| Crystal | Symmetry | System | Theory | Remark | Result |
|---|---|---|---|---|---|
| diamond(001)-2×1, otherwise covered with H | - | reaction H(g) + Cl* → HCl(g) (abstraction by a radical) at a surface C atom, with an H-terminated C neighbour, 1.01 nm² supercell | ωB97M-V//r2SCAN+rVV10 with a CCSD(T) cluster correction | not checked against measurements | ΔE_ads before reaction (negative if bound) 0.01 eV; overall reaction energy, from separated reactants to separated products -0.51 eV; pre-desorption reaction energy, from separated reactants to adsorbed products -0.70 eV; E_des of the gaseous product 0.19 eV |
| 2H-MoS2 | P6_3/mmc | chlorine on the sulfur site neighboring nitrogen on the sulfur site, 2H, expt. lattice, 0 charge state | r²SCAN | - | mean QTAIM charge q(Mo) of 3 atoms 1.8 Å from the centre of the defect 1.42 e; mean QTAIM charge q(S) of 5 atoms 3.4 Å from the centre of the defect -0.64 e; mean QTAIM charge q(S) of 6 atoms 3.7 Å from the centre of the defect -0.62 e; mean QTAIM charge q(Mo) of 5 atoms 4.9 Å from the centre of the defect 1.25 e |
| Ge on Si's site near the interface of pseudomorphic Si0.5Ge0.5 on Si(001) | - | 0.7 Å into the Si from interface 1, at a site bonded to 1 Ge + 3 Si, Fermi level at the VBM of Si0.5Ge0.5, against Ge and Si | HSE06 | one site in one model; not checked against measurements | ΔHf (q = 0) 0.04 eV |
| orthorhombic HfO2 (Pbcn, nonpolar) doped with 3.12 cation% Sc and 1.56 anion% H | - | stress-free, Hf31ScO63H SQS supercell, one configuration | r2SCAN+rVV10 | - | effective coordination number of Sc 5.8; average bond length lav of Sc 2.096 Å; effective coordination number of Hf 5.8; average bond length lav of Hf 2.080 Å; effective coordination number of O 2.9; average bond length lav of O 2.079 Å |
| aqueous reaction H5FO9Si6 (SMILES F[Si]12O[SiH]3O[SiH]4O[SiH](O3)O[SiH](O[SiH](O4)O1)O2) + H3PO4 → H8FO13PSi6 (SMILES O=P(O)(O)O[Si]1(F)O[SiH]2O[SiH]3O[SiH](O)O[SiH](O3)O[SiH](O2)O1) | - | undissociated solutes at 1 mol L⁻¹ in pure water, no explicit solvent molecules | LC-ωPBE-D3(BJ)/SMD//B3LYP-D4 | checked against only a few measurements | free energy of reaction ΔGr (T = 25 °C) 24.2 kJ/mol |
| SiH4(ads) → SiH3(ads) + H(ads) over EtCp-precovered (1.9 per nm²) Ni/Si-terminated NiSi(111) | - | supercell area of 1.54 nm² | RPBE//rev-vdW-DF2 | the saddle has no imaginary mode on a rigid slab | activation barrier for the back reaction starting from separately adsorbed products 1.55 eV; TS energy vs. gas-phase reactant 0.50 eV |
| amorphous In-Ga-Zn oxide (In:Ga:Zn = 2:1:3) | - | Zn atom (bonded to 4 O; 3.95 Å from the defect) at interstitial H (charge -1; as a hydroxyl; nearest metals Zn at 2.4 Å, Zn at 2.5 Å, Ga at 2.5 Å, In at 2.8 Å and Ga at 3.0 Å) | LAK on r2SCAN geometries | such values missed their lab check; a learned potential made the glass; metals trap two of the electrons, and in HSE06 such forms are almost never as stable as charge +1; includes a lasting rearrangement of the glass | ⁶⁷Zn quadrupolar coupling constant C_Q 19.1 MHz |
| non-crystalline In–Ga–Zn oxide with [In]:[Ga]:[Zn] = 1:1:4 | - | O atom (neighbours Ga at 1.87 Å (which has 4 O), Zn at 2.00 Å (4 O), Zn at 2.07 Å (4 O), Zn at 2.15 Å (4 O); 3.15 Å from the defect) at an O vacancy (charge +2; the missing O was bonded to 1 In, 1 Ga and 2 Zn; nearest metals Zn at 2.6 Å, In at 2.6 Å, Ga at 2.7 Å, Zn at 2.8 Å and Ga at 3.2 Å) | r2SCAN with a full core hole | such values missed their lab check; a learned potential made the glass | change in oxygen K-edge X-ray absorption onset energy from that of the same atom without the defect 0.26 eV; shift of the intensity-weighted mean energy of the O K-edge absorption vs. the same atom with the defect absent -0.13 eV |
| hexagonal La2O3 | P-3m1 | nitrogen on the oxygen site neighboring zirconium on the lanthanum site, defect charge -2, at the O position coordinated by 6 lanthanum atoms at 2.73 Å | r²SCAN | - | QTAIM charge of a single O atom 3.6 Å away from the defect centre -1.38 e; QTAIM charge of a single La atom 4.1 Å away from the defect centre 2.01 e; mean QTAIM charge q(La) of 2 atoms 4.2 Å from the centre of the defect 2.08 e; QTAIM charge of a single La atom 4.3 Å away from the defect centre 2.05 e; mean QTAIM charge q(O) of 2 atoms 4.3 Å from the centre of the defect -1.38 e; QTAIM charge of a single La atom 4.9 Å away from the defect centre 2.06 e |
| Zr at the Rh Σ11 (113) symmetric tilt GB with [1-10] tilt axis (fcc) | - | solute at the Rh site with the most free volume, 1 atom per 0.84 nm² | r²SCAN | this method missed its lab check | segregation energy from substitutional solution in bulk rhodium (negative when the solute is bound) -0.28 eV |
| gaseous Co(acac)(CO) | - | name: (acetylacetonato)(carbonyl)cobalt | binary-encounter-Bethe (BEB) theory on G0W0 levels//ωB97X-D3(BJ) | not checked against measurements | electron collisional ionisation rate coefficient in a Maxwellian plasma with kT_e = 2 eV 7.2e-16 m³/s; electron collisional ionisation rate coefficient in a Maxwellian plasma with kT_e = 3 eV 4.8e-15 m³/s; electron collisional ionisation rate coefficient in a Maxwellian plasma with kT_e = 5 eV 2.9e-14 m³/s; electron collisional ionisation rate coefficient in a Maxwellian plasma with kT_e = 10 eV 1.5e-13 m³/s |
| (101) surface of α-cristobalite SiO2 with 4.9 Q³ silanols/nm² | - | band of the O-H stretch of weakly hydrogen-bonded OH bonded to Si (the 2nd highest in wavenumber of 3 such; one mode per cell) at the reacting site after the step Hf-O-H* + TiCl4 → Hf-O-TiCl3* + HCl (earlier: HfCl4 binds at O-H and loses Cl as HCl, then H2O replaces the grafted group's Cl with OH, releasing HCl (three times)), 1.6 nm² surface cell | PBEsol | not checked against measurements; the product may have lower forms; rough, from few k-points | sum of the two in-plane components of the infrared intensity per cell 400 km/mol |
| Y–O bond cleavage in YCl2(H2O)-OY(OH)2(H2O) (a cluster model of Y2O3) by HF2⁻ in aqueous solution | - | 3 extra explicit H2O, [etchant] = 1 M, incoming ligand coordinates to the metal first | ωB97M-V/SMD//B3LYP-D4 | this method missed its lab check; includes the metal's uptake of water; the metal may hold too few waters; forms with a further bridge, which can be much lower, were left out | Gibbs free energy of the product complex relative to the separated reactants at 25 °C -144.3 kJ/mol |
| zircon-type HfSiO4 | - | phosphorus on the silicon site neighboring the hafnium vacancy, in the q = -1 charge state | r²SCAN | - | average Bader charge of 2 O atoms 2.9 Å from the defect center (higher-valued of 2 types at that distance) -1.42 e; QTAIM charge of a single Si atom 2.9 Å away from the defect centre 3.18 e; QTAIM charge of a single O atom 3.0 Å away from the defect centre -1.44 e; QTAIM charge of a single O atom 3.2 Å away from the defect centre -0.78 e; QTAIM charge of a single Hf atom 3.7 Å away from the defect centre 2.72 e; QTAIM charge of a single Si atom 4.0 Å away from the defect centre 3.19 e |
| Ti diffusion along the coincident-site Mo(110)/TaN(0001) heterointerface (Ta-terminated, WC-type TaN) | - | 15:14 lattice match, 0.4° rotation, strains of 1.4% and -0.7% in TaN | PBEsol | the same calculation in r2SCAN missed its lab check; an idealized interface | solute segregation energy from the preferred site in bulk molybdenum (negative for binding) 0.11 eV |
| InAlP2 (space group P-4m2) with 12.5% of the In atoms replaced by Sn (1.4×10²¹ cm⁻³) | - | ordered alloy, periodically repeated neutral dopants, lattice constants fixed at the undoped r2SCAN values, no SOC | HSE06 on r2SCAN geometries | not checked against measurements; unreliable, as the coarse k-mesh may polarize the carriers falsely | VB edge exchange splitting (minority spin minus majority spin) 0.026 eV; minority-minus-majority spin splitting of the conduction band minimum (CBM) 0.063 eV |